monoclinic Ti2Te3 (10-1) (space group P21/m, monoclinic), terminated by Te over Te and TiTe by r²SCAN+rVV10 → half the trace of the surface stress tensor (tensile positive) 0.4 N/m
orthorhombic ZnMgLa2Te5 (space group Cmc21, orthorhombic), missing zinc atom by DD-RSH-CAM → (0/−) acceptor level above the valence band 0.48 eV, (0/−) acceptor level below the conduction band 0.93 eV, (−/2−) double acceptor level above the valence band 0.52 eV, (−/2−) double acceptor level below the conduction band 0.89 eV
orthorhombic Sn2Ca5As6 (100) (space group Pbam, orthorhombic), terminated by a half-occupied layer of Ca over As by r²SCAN+rVV10 → half the trace of the surface stress tensor (tensile positive) 0.6 N/m
CdAlSbTe (space group R3m), N on Te's site, in the growth that favours it most by r²SCAN+rVV10 with HSE06 band edges → defect formation energy E^f for a mid-gap Fermi level 3.15 eV
monoclinic ordered In1.75Ga0.25O3 (space group C2/c, monoclinic), neutral missing oxygen atom, Wyckoff site 8f, x = 0.13, y = 0.37, z = 0.04, O-rich chemical potential by r2SCAN → ΔE_f 4.01 eV
half-Heusler CoHfSb (space group F-43m, cubic), nitrogen on the antimony site by r²SCAN with HSE06 band edges (remark: further charges may be stable) → 0–0 transition energy for hole capture starting from charge state -2 0.85 eV, relaxation energy for hole capture in charge state -2 0.19 eV, mean phonon energy ħω for hole capture at q = -2 24 meV, lower-bound Huang-Rhys factor for capture of a hole by the defect with charge -2 7.6, classical energy barrier for hole capture by multiphonon emission at charge -2 0.60 eV, luminescence band maximum for radiative capture of a hole by the defect with charge -2 0.66 eV
ZnTe, H migration by the interstitial mechanism, zinc-blende, charge +1 by HSE06 (remark: this method missed its lab check) → migration energy for three-dimensional diffusion 0.49 eV
tetragonal OsCsP (space group P4/nmm, tetragonal) by r²SCAN+rVV10 → average volume per atom 32.3 Å3/atom
orthorhombic NaUO5B (100) (space group Pbcm, orthorhombic), terminated by Na over O by r2SCAN → outward displacement of the outermost Na atoms relative to the slab centre -0.35 Å
monoclinic AgCaSbTe3 (space group P21/m, monoclinic), antimony on the calcium site by HSE06 → (+/0) donor level above the valence band 0.60 eV, (+/0) donor level below the conduction band 0.62 eV, (0/−) acceptor level above the valence band 0.97 eV, (0/−) acceptor level below the conduction band 0.24 eV
ScCo3Si2 (space group P6/mmm), (0001) surface, ending in half a plane of ScSi2 over 3 Co by r2SCAN → γ_surf 2.91 J/m2
cubic TaAg3Te4 (111) (space group P-43m, cubic), terminated by Ta over 4 Te, from the bulk band edges by HSE06 → CBM depth below vacuum 2.63 eV
orthorhombic Ba3SiS5 (010) (space group Pnma, orthorhombic), terminated by Ba over S, from the bulk band edges by HSE06 → CBM depth below vacuum -0.03 eV
HfZrO4 (space group Pc), Al on Zr's site next to Mg on Hf's site, an ordered alloy by PBE0 (remark: Al_Zr–Mg_Hf can rearrange into a lower defect) → metastable (2−/3−) triple acceptor level above the valence band 1.89 eV
hexagonal Tl3Dy5 (0001) (space group P63/mcm, hexagonal), terminated by a half-occupied layer of Dy over Dy3Tl3 by r2SCAN → γ_surf 1.02 J/m2
rhombohedral lithium antimony hexafluoride (10-14) (space group R-3, rhombohedral), terminated by F over F, from the bulk band edges by r2SCAN → IP 11.20 eV
monoclinic Ir2Sm5 (110) (space group C2/c, monoclinic), terminated by Sm over Ir by r2SCAN → γ_surf 1.11 J/m2
cubic ordered In0.75Al0.25As (space group P-43m, cubic), silicon on the aluminum site, at the chemical potential limit most favorable to the defect by r²SCAN+rVV10 with HSE06 band edges (remark: further charges may be stable) → E_f(q = +1, E_F = E_VBM) -0.37 eV, E_f(q = 0, E_F = E_VBM) 0.66 eV
triclinic MgGe2O5 (001) (space group P-1, triclinic), terminated by a half-occupied layer of GeO2 over O by r2SCAN → outward displacement of the outermost Ge atoms relative to the slab centre -0.56 Å
monoclinic ZrO2 (space group P21/c), N on O's site next to interstitial F by HSE06 (remark: N_O–F_i can rearrange into a lower defect; F_i can rearrange into a lower defect) → pairing energy (isolated defects minus complex) for E_F = E_v + E_g/2 -0.10 eV, pairing energy (isolated defects minus complex) for n-type limit, E_F = E_c -0.10 eV
double perovskite Ba2MnMoO6 (space group Fm-3m), (110) surface, ending in 2 O over Ba2MnMoO2 by r²SCAN+U → computed surface band gap 1.12 eV
Y2AuIn (space group P4/mmm), (100) surface, ending in 2 Y over AuIn by r2SCAN → electron work function 3.22 eV
orthorhombic Zr3YN4 (110) (space group Cmmm, orthorhombic), terminated by a half-occupied layer of YZr over 2 N by r2SCAN → half the trace of the surface stress tensor (tensile positive) 1.2 N/m
hafnon (hafnium(IV) silicate), aluminum on the silicon site paired with yttrium on the hafnium site by PBE0 (remark: the host may rearrange around Al_Si–Y_Hf(+1)) → metastable (+/0) donor level above the valence band 0.89 eV